[vdW-DF] Al2BP2As (I-4m2, #119): hole mass (harmonic mean over directions) = 0.314 m_e